initially bare Rh(100), after adsorbing 13.9 F per nm², 1.15 nm² cell / r²SCAN+rVV10 (remark: its electronic state is in doubt) / back-bond scission count per cell: 0
all-amorphous Al2O3-on-In3GaZn2O8 stack, O atom (bonded to 1 H at 0.98 Å, 1 Ga at 1.97 Å, 1 Zn at 2.02 Å and 1 In at 2.42 Å; bonded to the added H; 1.6 Å into the amorphous In3GaZn2O8 from the interface) at an In vacancy with added H (charge +1; spin moment 1 μB; 1.6 Å into the amorphous In3GaZn2O8 from the interface) in a stack / r²SCAN ΔSCF on HSE06 geometries (remark: atoms' shifts narrowly missed their lab check; one small model of the interface; the mean of any spin-split line; the passivant doesn't stay bonded at the defect) / O 1s core-level shift (CLS) referenced to the same atom in the defect-free cell: 2.32 eV
reaction Ni(EtCp)2* → Ni(EtCp)* + (EtCp)* on Ni/Si-terminated NiSi(111) precovered with 1.3 (EtCp) per nm², surface cell area 1.54 nm² / optB88-vdW//rev-vdW-DF2 (remark: this method puts whole depositions too far uphill) / ΔE_rxn (species adsorbed separately): -2.36 eV
(W + N)-doped rutile TiO2 (16-f.u. cell, 1 Ti replaced with W, 2 O replaced with N), lowest-energy configuration found, zero stress, space group Fmm2 / GGA-PBEsol (remark: not checked against measurements) / softest optical mode frequency at Γ (48 atoms per cell, LO-TO splitting not included): 41 cm⁻¹ / max. optical phonon freq. at Γ (48-atom cell, no NAC): 991 cm⁻¹
ZnS (wurtzite), Ca content 33.3% of cation sites, zero pressure, single Zn32Ca16S48 SQS realization, lowest switching path found with all atoms free to move independently, 48 f.u. / r²SCAN+rVV10 / volume per cation at the transition state: 44.38 Å^3 / c/a at the transition state: 1.589 / calculated bandgap energy (at the transition state): 2.6 eV
2H-aluminum nitride, Zr_Al–Ca_Al, charge -1, spin 1/2, about Cs symmetry, nucleus: N with 3 Al at 1.88 Å and 1 Zr at 2.15 Å, 2.15 Å from the atom with the most spin / DD-PBE0 on HSE06 geometries / isotropic hyperfine parameter A_iso of ¹⁴N: -1.36 MHz / axial part b of the ¹⁴N hyperfine interaction (A∥ = a_iso + 2b): 1.86 MHz / ¹⁴N quadrupole coupling constant e²qQ/h: -0.79 MHz / atomic spin population (Voronoi partitioning): 0.051 electrons
clean GaN(0001) 2x2, Ga adatom model, reaction B(C2H5)3(g) → B(C2H5)2* + C2H5* (dissociative adsorption; B(C2H5)2 goes to the Ga adatom and C2H5 to the Ga rest atom) at an adatom and the nearest rest atom (bare Ga and bare Ga), 1.05 nm² surface cell / ωB97M-V//r²SCAN+rVV10 (remark: not checked against measurements) / adsorption energy before reaction (negative if bound): -1.03 eV / energy of the product relative to the separated reactants: -0.76 eV
aqueous-phase oxidation of Si(OH)2-Si at its Si-Si bond (edge site, H-passivated Si10 cluster, (100) model) by H2O2 with NH3, +3 explicit H2O, [preassociated etchant] = 1 M, stepwise oxidation / ωB97M-V/SMD//B3LYP-D4 (remark: this method missed its lab check) / gas-phase electronic contribution to the activation free energy at 25 °C: -16.4 kJ/mol / solvation contribution to the Gibbs free energy of activation (implicit solvent, 25 °C): -16.0 kJ/mol / zero-point vibrational energy (ZPVE) contribution to the Gibbs energy of activation at 25 °C: 14.2 kJ/mol / thermal enthalpy term in the activation free energy at 25 °C: -3.5 kJ/mol / −TΔS‡ at 25 °C: 67.2 kJ/mol
β-PbF2(111) surface, reaction Pb(NMe2)* + F* → Pb vacancy + PbF(NMe2)(g) at a top Pb atom (originally bonded to 7 F), 1.35 nm² surface cell / r²SCAN+rVV10 (remark: not checked against measurements; may include a rearrangement of the surface; the vacancy's form may be peculiar to r2SCAN+rVV10) / energy change on desorption of the etch product: 2.04 eV
the reaction (CH3)3CNH2* → CH3C(CH2)(CH3)NH2* + H* on Mo(110) precovered with 10.7 CO per nm², 1.12 nm² cell / r²SCAN+rVV10//rev-vdW-DF2 (remark: the same calculation in rev-vdW-DF2 missed its lab check on clean surfaces' barriers) / activation energy from the adsorbed reactant: 0.27 eV
β-Si3N4(0001) terminated with 6.0 NH2 and 6.0 NH groups per nm², reaction N-Si(NCO)3* + NH3 → N-Si(NCO)2(NH2)* + HNCO (co-reactant's ligand exchange; following N-H* + Si(NCO)4 → N-Si(NCO)3* + HNCO; the grafted Si is bonded to one NH of the surface), 1.50 nm² supercell / transition-state theory on HSE06-D3(BJ)//r²SCAN+rVV10 (remark: r2SCAN+rVV10 missed its lab check on barriers; a higher saddle may lie on the way; the products lie above the transition state) / log10 of the reaction rate per free site (s⁻¹) from the gas phase at 1 Torr and 100 °C: -1.7 / log10 of the reaction rate per free site (s⁻¹) from the gas phase at 1 Torr and 200 °C: -1.1 / log10 of the reaction rate per free site (s⁻¹) from the gas phase at 1 Torr and 300 °C: -0.8 / log10 of the reaction rate per free site (s⁻¹) from the gas phase at 1 Torr and 400 °C: -0.5 / common logarithm of the rate coefficient in s⁻¹ for reaction from the adsorbed state at T = 100 °C: 5.2 / common logarithm of the rate coefficient in s⁻¹ for reaction from the adsorbed state at T = 200 °C: 6.4
gas-phase oxidative addition of CH3CH2I to Co(CH2CHCH2)(CO)2 to form Co(CH2CHCH2)(C2H5)I(CO)2 / transition-state theory with Eckart tunneling on ωB97M-V//ωB97X-D3(BJ) (remark: this method missed its lab check on rates; may be far slower at low pressure; backside and radical paths weren't searched) / log10 P_rxn (per collision, T = 100 °C, high-pressure limit): -23.2 / log10 P_rxn (per collision, T = 200 °C, high-pressure limit): -19.6 / log10 P_rxn (per collision, T = 300 °C, high-pressure limit): -17.2 / log10 P_rxn (per collision, T = 400 °C, high-pressure limit): -15.5
sapphire (alumina), Zn_Al–F_O, charge +1, spin 1/2, about C1 symmetry, nucleus: Zn with 4 O at 1.88 to 2.17 Å, part of the defect, 2.4 Å from the atom with the most spin / r²SCAN on HSE06 geometries (remark: the isotropic part lacks core polarization) / isotropic hyperfine coupling constant of ⁶⁷Zn: -23.5 MHz / ⁶⁷Zn anisotropic hyperfine constant b (A∥ = a + 2b): -6.17 MHz
amorphous HfO2 with 6.7 OH per nm², surface Hf atom (bonded to 6 O, and to Cl of the adsorbate; 1.4 Å below the adsorbate-free surface's top heavy atom) beside intact adsorbed SiMeCl3, coverage 0.84 per nm² / HSE06 ΔSCF on r²SCAN+rVV10 geometries (remark: its lab check passed, but had no case like this; one small patch, and a learned potential made the glass; its calibration, in a metal, may not carry over; at best metastable, as a reacted form is lower; a bond of the surface opens; less sure for a transition metal in a compound) / Hf 4f7/2 binding energy (referenced to the vacuum level of the adsorbate-free surface, calibrated to one measured line): 21.26 eV
initially bare ZrN(100), after adsorbing 19.1 O per nm², 0.84 nm² cell / r²SCAN+rVV10 (remark: a rebuilt layer, which a real surface needn't reach; from a provisional projection; the slab may be too thin) / ⟨ICOHP⟩ of intact Zr–N back bonds before modification (lifted surface Zr bearing 5 added O): -3.58 eV / mean post-modification ICOHP of the unbroken back bonds to nitrogen for a lifted surface zirconium atom bonded to 5 of the added oxygen atoms: -4.48 eV
near-interface Zn_Si in a-SiO2/a-InGaZnO4 (model 2), site in the amorphous SiO2 film, 1.6 Å off interface 2, CN = 4 (O) / HISS (remark: one site in one model; shallow levels aren't counted; includes a wider rearrangement of the stack) / stable charge state at the VBM of amorphous InGaZnO4: 2 e / equilibrium charge state at EF = EC in a-InGaZnO4: -2 e
N on O's site with added H near the interface of amorphous Al2O3 on β-Ga2O3(-201), interface 1, 3.3 Å deep in β-Ga2O3 / HSE (remark: one site in one model; a metastable level; the passivant doesn't stay bonded at the defect; this method missed its lab check) / thermodynamic transition level ε(+2/+1) relative to the β-Ga2O3 VBM: 1.67 eV / thermodynamic transition level ε(+1/0) relative to the β-Ga2O3 VBM: 0.82 eV
Ru2Si [No. 62], freestanding 0.7-nm-thick (100)-oriented thin film, 16 atomic planes, Ru termination top and bottom, bulk-truncated d12(Ru–Si) = 0.18 Å, 300 K, I ∥ [010] / PBEsol on rescaled r²SCAN geometries (remark: not checked against measurements; functionals differ widely on its moments) / ballistic Landauer conductance per width: 7.14 G₀/nm / Sharvin conductance per unit cross section GSh/A: 0.791 ×10¹⁵ S/m² / ballistic conductance per area normalized to the bulk value: 1.05 / conductivity relative to bulk at the same constant relaxation time: 0.780
Ru diffusion along the coincidence interface of Cu(111) with Ru(0001), 13:12 interface supercell, azimuthal rotation 16.1°, misfit strain of -2.7% and -2.7% taken up by Ru / GGA-PBEsol (remark: the same calculation in r2SCAN missed its lab check; an idealized interface) / substitutional Ru energy relative to the most stable Ru site there: 0.00 eV / E(Ru_Cu + V_Cu pair) − E(most stable Ru state there): 0.89 eV
normal Si-O bond near the interface of a-Al2O3 on a-SiO2, 0.4 Å into the amorphous Al2O3 from interface 1, total charge 0, reaction: Si-O + HF → Si-F + H-O / r²SCAN+rVV10 (remark: one path at one site in one model; an end point may not be fully relaxed; not checked against measurements) / activation energy of the forward reaction: 1.96 eV / reverse reaction barrier: 0.77 eV / energy of the final state relative to the initial state: 1.19 eV
HfZrO4 [Pc], F on O's site next to Sc on Hf's site, polar orthorhombic phase, Hf and Zr in alternate (001) planes, charge -1, spin 1/2, on the O site with 2 Hf and 1 Zr at a mean 2.11 Å, about C1 symmetry, nucleus: Zr with 7 O at 2.02 to 2.30 Å, 3.52 Å from the atom with the most spin / r²SCAN on HSE06 geometries (remark: not checked against measurements) / ⁹¹Zr nuclear quadrupole coupling constant (NQCC): 23.2 MHz
h-boron nitride [No. 194], B_N–Al_B, at the measured lattice, charge -1, spin 1/2, about Cs symmetry, nucleus: N with 3 B at 1.42 to 1.53 Å, 2.62 Å from the atom with the most spin, mean of 2 alike / DD-PBE0 on HSE06 geometries / isotropic hyperfine parameter A_iso of ¹⁴N: 6.60 MHz / axial part b of the ¹⁴N hyperfine interaction (A∥ = a_iso + 2b): 1.36 MHz / ¹⁴N quadrupole coupling constant e²qQ/h: -0.81 MHz / atomic spin population (Voronoi partitioning): 0.024 electrons
reaction SiH3Br* → SiH2Br* + H* on Si-terminated ZrSi2(021) (axes c < a < b) / r²SCAN+rVV10//rev-vdW-DF2 (remark: the same calculation in rev-vdW-DF2 missed its lab check) / activation energy from the adsorbed reactant: 0.20 eV / apparent activation energy relative to the gas-phase reactant: -0.33 eV
NO adsorbed on Hf/N-terminated HfN(100) / rev-vdW-DF2 / zero-point energy change on adsorption (ΔZPE): 0.05 eV / net Bader charge of the adsorbate: -1.34 e / ΔΦ upon adsorption (1 adsorbate per 1.03 nm²): 0.69 eV / ω_max of the adsorbate (harmonic): 1022 cm⁻¹
amorphous indium zinc oxide with an atomic In:Zn ratio of 1:2, O atom (bonded to 2 In and 2 Zn; 2.98 Å from the defect) at interstitial H (charge -1; as H on metal; nearest metals In at 1.9 Å, Zn at 2.0 Å, In at 2.2 Å, In at 3.2 Å and In at 3.2 Å) / r²SCAN (remark: not checked against measurements; a learned potential made the glass; usually not the lowest form at this charge; without the cell's charged background, about 0.2 eV higher per unit of positive charge; with the core hole its sign may differ) / O 1s binding energy shift without final-state effects, relative to the O average in the defect-free film: 0.34 eV / O 1s binding energy shift in the initial-state approximation, relative to the same atom without the defect: 0.02 eV
interstitial O2 molecule in amorphous In-Ga-Zn oxide (In:Ga:Zn = 2:1:2), void-adjacent site where it sits as triplet O2 in charge state 0, neither O bonded to a metal / HSE06 (relaxed in HSE06) (remark: a learned potential made the glass; not checked against measurements, and a related check on crystals missed; one site in one model; includes a lasting rearrangement of the glass) / effective correlation energy U: -0.64 eV
IrAl3 [No. 194], Na3As-type, (01-10)[2-1-10] shear, other stress components relaxed / RPBE (remark: the same calculation in r2SCAN missed its lab check; the crystal gives way abruptly) / ideal shear strength (first maximum of the true stress): 7.35 GPa
non-crystalline In–Ga–Zn oxide with [In]:[Ga]:[Zn] = 3:2:1, In atom (bonded to 5 O at 2.03 to 2.29 Å), non-defective cell, melt-quench realization 6 / r²SCAN with semicore states (remark: such values missed their lab check, which had only other elements; a learned potential made the glass) / ¹¹⁵In quadrupole coupling C_Q (eQV_zz/h): 175 MHz
hydroxylated h-La2O3(0001) with 10.0 OH nm⁻², surface O atom (bonded to 3 La, and to Hf of the adsorbate; 1.0 Å below the adsorbate-free surface's top heavy atom) beside the adsorbed product of the step O-Hf(C5H5)(NMe2)2* + H2O → O-Hf(C5H5)(NMe2)(OH)* + HNMe2 (earlier: HfCp(NMe2)3 binds at O-H and loses NMe2 as HNMe2), θ = 0.83 nm⁻² / r²SCAN ΔSCF on r²SCAN+rVV10 geometries (remark: its lab check passed, but had no case like this; one of several forms of this termination; the surface is metastable, as it has a lower form; the substrate's O line converged slowly; the product may have lower forms; a little less sure, as it converged slowly) / O 1s core-level shift with respect to the substrate line: 0.54 eV / final-state (screening) contribution to the O 1s binding energy shift from the substrate line: 0.31 eV
hexagonal ruthenium metal (Ru) [P6$_3$/mmc], Si-F pair (Si on Ru's site and F off-centre on a vacant Ru site), 96-site cell, d$_{pair}$ = 2.91 Å, site-to-site distance 2.71 Å, 1 host neighbor in common, CN(F–Ru) = 3 / r²SCAN / change in relaxation volume upon pair formation: 0.2 Å^3 / largest shift in position of any host atom: 0.06 angstrom / Bader charge on Si: 0.32 e / nearest Si–Ru separation: 2.57 angstrom / distance of the silicon atom from its nominal lattice position: 0.11 angstrom / Bader charge on F: -0.68 e
SiH3SiH2SiH2 adsorbed on Si-terminated IrSi(011) (axes b < a < c) precovered with 2.5 CH2CHCH2 per nm², surface cell area 1.57 nm² / rev-vdW-DF2 (remark: the layer rearranges into a higher form than its reference, and a lower one may exist; an adsorbate has partly split; an adsorbed state may be short-lived) / shortest interfacial Si–Ir bond, adsorbate Si to surface Ir: 2.34 angstrom / minimum Si-Si bond length between adsorbate and surface: 2.50 angstrom / shortest interfacial H–Si bond, adsorbate H to surface Si: 1.73 angstrom / shortest interfacial H–Ir bond, adsorbate H to surface Ir: 1.64 angstrom / max. Si-H bond length (adsorbate): 1.85 angstrom / max. Si-Si bond length (adsorbate): 2.72 angstrom
TaAl3 (tantalum trialuminide) [No. 139], D0₂₂ type, tensile loading along [001] superimposed on 2 GPa hydrostatic tension held fixed, remaining stresses relaxed, stress and strain referred to the hydrostatically stretched state / r²SCAN / true tensile stress at 1% strain: 2.68 GPa / true tensile stress at 2.5% strain: 6.49 GPa / true tensile stress at 5% strain: 12.3 GPa / true tensile stress at 7.5% strain: 17.3 GPa / true tensile stress at 10% strain: 21.5 GPa / true tensile stress at 12.5% strain: 24.9 GPa